Simulation summary

According to DFT-PBEsol, the (010) surface of SrZn2F6 (C2/m) (4.0 Å film) has an electron affinity of 3.17 eV. At the DFT (r2SCAN) level, the monoclinic SrMg2Bi2 (110) surface (C2/m) (9.0-Å-thick slab) shows an electron affinity of 3.43 eV. According to HSE06+D3(BJ), a 2D slab of rhombohedral HfSnPtSe6 (R3) (number of layers: 2) has an electron affinity of 4.67 eV. According to HISS, the rhombohedral SrTiF6 (11-20) surface (R-3m) (7.2-Å-thick slab) has an electron affinity of 3.93 eV. According to sX-LDA, the tetragonal CsBr2 (110) surface (I4/mmm) (13.8-Å-thick slab) has an electron affinity of 3.46 eV. At the vdW-DF3-opt1 level, the monoclinic CdSbO2Cl (010) surface (P2_1/m) (6.0-Å-thick slab) shows an electron affinity of 3.65 eV. At the DFT (LDA) level, the tetragonal Rb2HgO2 (110) surface (I4/mmm) (5.8-Å-thick slab) shows an electron affinity of 2.01 eV. At the HISS+SOC level, the monoclinic Cd2ZnS2Te (010) surface (Cm) (8.3-Å-thick slab) shows an electron affinity of 3.52 eV. According to DFT (r2SCAN), the rhombohedral ordered AlAs0.4Sb0.6 (11-20) surface (R3m) (6.3-Å-thick slab) has an electron affinity of 4.89 eV. At the r2SCAN+rVV10 level, the monoclinic CsAg3Se2 (100) surface (C2/m) (7.6-Å-thick slab) shows an electron affinity of 3.10 eV. According to hybrid DFT (HSE06), the monoclinic LiBaGaP2 (100) surface (C2/m) (10.8-Å-thick slab) has an electron affinity of 2.47 eV. According to r2SCAN+D3(BJ), the monoclinic Bi2Ti2O7 (110) surface (C2/m) (16.7-Å-thick slab) has an electron affinity of 3.54 eV.